* In3NAsSb (space group #156): GGA-PBEsol mean atomic volume 25 Å³ per atom